Simulation summary

Crystal & Space group & Case & Method & Total spin moment per cell [μ_B] & Maximum site-projected spin moment [μ_B] \\
\hline
Sc$_2$ZnSnO$_6$ & R3, rhombohedral & N atom occupying an O lattice site (site 2 of 2), 16.7% N substitution & PBE & 1 & 0.600 \\